Computed values

Cu3AsSe4 (Pmm2) by mBEEF → density of states within about 0.4 eV of the Fermi level 0.518 states/eV per atom
NiCu2Al (I4/mmm) by DFT (r2SCAN) → formation energy -0.26 eV/atom
Au2AgZn (110) surface (P4/mmm), 10.4-Å-thick slab by r2SCAN+SOC (remark: doubtful) → density of states within about 0.2 eV of the Fermi level 0.227 states/eV per atom
Pd5GaP (P4/mmm), In(Ga) defect, 1 out of 4 by DFT (r2SCAN) → lattice constant a 3.910 Å, lattice constant c 6.843 Å, mean distance from the doped site to its 12 nearest neighbours 2.824 Å, change in volume per atom 1.310 %